First-principles data

## NaCdAs in Pnma
derived from the RPA on formation and cohesion (on r2SCAN's orbitals) results
gravimetric heat of formation (RPA, exothermic positive): 0.661 kJ/g